DFT results

Calculations on a nickel-on-germanium substitution (NiGe) in kesterite ZnCu₂GeS₄ (I4̄, tetragonal) (substituted fraction x = 1/5) with r²SCAN yield a lattice constant a of 5.296 Å, a lattice constant c of 10.49 Å, a mean distance from the doped site to its 4 nearest neighbours of 2.215 Å and a change in volume per atom of -0.744 %. Calculations on a bismuth-on-antimony substitution (BiSb) (site 1 of 3) in SbTe (P3̄m1, trigonal) (substituted fraction x = 1/24) with r2SCAN+rVV10 yield a substitution energy of -0.3 eV.